DFT results

We ran HSE06 on V_O near the orthorhombic Hf0.5Zr0.5O2(100)/amorphous SiO2 interface (site bonded to 2 Hf and 1 Zr, 5.7 Å on the orthorhombic Hf0.5Zr0.5O2 side of interface 2) (remark: one site in one model; this method missed its lab check) and found that its CTL (0/-2) relative to the o-Hf0.5Zr0.5O2 VBM is 5.00 eV, its transition level below conduction band of orthorhombic Hf0.5Zr0.5O2 (0/-2) is 0.57 eV, its ε(0/-2) − E_VBM, a-SiO2 is 5.37 eV and its E_CBM(a-SiO2) − ε(0/-2) is 2.10 eV.